Within r2SCAN+rVV10, the band of the bend of OH bonded to Si (mixed with the Si-O stretch of OH bonded to Si; motion of the slab's own bonds; the lower in wavenumber of 2 such; 2 modes per cell) at the reacting site after the step O-SiMe3* + MoO2Cl2 → O-MoO2Cl* + SiMe3Cl (earlier: SiMe3(NMe2) binds at O-H and loses NMe2 as HNMe2) on α-cristobalite SiO2(101) with 4.9 single silanols per nm² (1.6 nm² cell) (remark: the product may have lower forms; less sure, as it couples to atoms that were held) is found to have a share of the named motion in the band of 60 %.

The band of the rock of CH3 bonded to Si (mixed with the antisymmetric Si-C stretch of CH3 bonded to Si; the 3rd highest in wavenumber of 3 such; 2 modes per cell) at the reacting site before the step O-SiMe3* + TiCl4 → O-TiCl3* + SiMe3Cl (earlier: SiMe3(NMe2) binds at O-H and loses NMe2 as HNMe2) on hydroxylated α-Al2O3(0001), with 15.3 bridging OH per nm² (1.4 nm² cell) was studied in r2SCAN+rVV10, where its share of the named motion in the band equals 48 %.

Within r2SCAN+rVV10, the band of the skeletal bend at N bonded to two C and two Rh (mixed with the symmetric Rh-N stretch of N bonded to two C and two Rh; rock of CH3 bonded to N; the higher in wavenumber of 2 such; one mode per cell) at the reacting site before the step NMe2* + H* → HNMe2 (earlier: HNMe2 dissociates at a bond to H) on clean Rh(111) (computational cell 1.0 nm² in area) is found to have a share of the named motion in the band of 48 %.

The band of the bend of OH bonded to Si (4 modes per cell) at the reacting site after the step O-H* + SiMe3(NMe2) → O-SiMe3* + HNMe2 on (111) face of silicon with one OH grafted onto each outermost silicon atom (computational cell 1.2 nm² in area) was studied in r2SCAN+rVV10 (remark: an idealized termination; the product may have lower forms), where its share of the named motion in the band equals 80 %.

The band of the bend of OH bonded to Hf and In (the lower in wavenumber of 2 such; one mode per cell) at the reacting site after the step O-HfCl3* + H2O → O-HfCl2(OH)* + HCl (earlier: HfCl4 binds at O-H and loses Cl as HCl) on InGaZnO4 (amorphous, surface OH: 6.9 nm⁻²) (computational cell 1.2 nm² in area) was studied in r2SCAN+rVV10 (remark: one small patch, and a learned potential made the glass; other bonds also changed, which the equation doesn't show; the product may have lower forms; less sure, as it couples to atoms that were held), where its share of the named motion in the band equals 44 %.

Within r2SCAN+rVV10, the band of the rock of CH3 bonded to C (mixed with the twist of CH2 bonded to C and Ir; the higher in wavenumber of 2 such; one mode per cell) at the reacting site before the step Et* + H* → C2H6 (earlier: C2H6 dissociates at a bond to H) on clean Ir(111) (computational cell 1.0 nm² in area) is found to have a share of the named motion in the band of 44 %.

Within r2SCAN+rVV10, the band of the antisymmetric Hf-O stretch of OH bonded to two Hf (mixed with the antisymmetric Hf-N stretch of NH bonded to three Hf; one mode per cell) at the reacting site after the step N-H* + HfCl4 → N-HfCl3* + HCl on aminated monoclinic HfO2(001), with 3.8 bridging NH2 and 3.8 bridging OH per nm² (1.1 nm² cell) (remark: the product may have lower forms; less sure, as it couples to atoms that were held) is found to have a share of the named motion in the band of 46 %.

Within r2SCAN+rVV10, the band of the skeletal bend at O bonded to Al, C and Ru (mixed with the rock of CH3 bonded to C; the higher in wavenumber of 2 such; one mode per cell) at the reacting site after the step AlMe2(OiPr) → AlMe(OiPr)* + Me* on clean Ru(0001) (computational cell 1.0 nm² in area) (remark: the product may have lower forms) is found to have a share of the named motion in the band of 30 %.